Within HSE06, V_C near the polar-face nitrided SiO2–4H-SiC interface (6.4 Å into the 4H-SiC from interface 1, the Si face, (0001), of 4H-SiC against nitrided SiO2, at a site bonded to 4 Si) (remark: one site in one model; this method missed its lab check) is found to have an E_vert(+2 → +1) − EV in 4H-SiC of 2.05 eV, an ionic relaxation energy in charge state +1 after a vertical transition from charge state +2 of 0.61 eV, an E_vert(+1 → +2) − EV in 4H-SiC of 0.76 eV, an ionic relaxation energy in charge state +2 after a vertical transition from charge state +1 of 0.68 eV and a mass-weighted atomic displacement on charge capture or emission, ΔQ (+2/+1) of 2.2 amu^½ Å.